At the r²SCAN+rVV10 shifted to the HSE06 gap level, RhSCl (space group P3m1) shows a calculated E_onset − Eg of 0.31 eV, a lowest photon energy with direct absorption coefficient α_dir ≥ 10 μm⁻¹ of 2.83 eV, a direct absorption coefficient at 589 nm of 0.00 per μm and a limiting efficiency of a 0.5-micrometre-thick solar cell based on the direct absorption spectrum of 7.4 %.
At the r²SCAN+rVV10 level, CeAgBr6 (space group P-1) shows an electron effective mass mn* (density of states) of 7.5 m₀, a 300 K effective density of conduction-band states NC of 5.1e+20 cm^-3, an energy offset of the next same-spin conduction band of 0.50 eV, a valence-band hole effective mass of 1.1 m₀, a m*_DOS,h of 4.8 m₀ and a VB effective density of states at room temperature of 2.6e+20 cm^-3.
According to r²SCAN+rVV10, VOF3 (space group Pca21) has an E_f of -2.8 eV per atom.
At the r²SCAN+rVV10 level, K6O3Cl (space group P21/m) shows an O-2p N(EF) per eV per O atom of 1.94 and a Cl-3p N(EF) per eV per Cl atom of 0.007.